Simulation summary

| Compound | System | Method | Remark | Result |
|---|---|---|---|---|
| α-cristobalite SiO2(101) with 4.9 single silanols per nm² | C atom (in a molecule with no bond to the surface; bonded to H, 2 C and Ru; one of 5 alike) of intact adsorbed (2,4-dimethylpentadienyl)(ethylcyclopentadienyl)ruthenium, coverage 0.61 per nm² | r2SCAN+rVV10 | - | bond length C-H 1.08 Å; shortest bond length C-C 1.43 Å; longest bond length C-C 1.44 Å; bond length C-Ru 2.19 Å; height above the adsorbate-free surface's top heavy atom 3.0 Å |
| bare monoclinic HfO2(-111) | C atom (bonded to H, 2 C and Ru; one of 7 alike) of intact adsorbed Ru(EtCp)2, coverage 0.76 per nm² | r2SCAN+rVV10 | - | bond length C-H 1.08 Å; bond length C-C 1.43 Å; bond length C-Ru 2.18 Å; height above the adsorbate-free surface's top heavy atom 5.6 Å |
| H/Ru(0001) (1 ML, fcc hollow) | C atom (in C6H12; bonded to H and 2 C, and to Ru of the surface; C-C 1.49 to 1.54 Å, C-surface Ru 2.17 Å) of reacted 3-hexyne (turned into C6H11 (with H from the slab, on H and Ru)), surface concentration Γ = 0.99 nm⁻² | r2SCAN+rVV10 | other products may be lower | bond length C-H 1.14 Å; height above the adsorbate-free surface's top heavy atom 2.0 Å |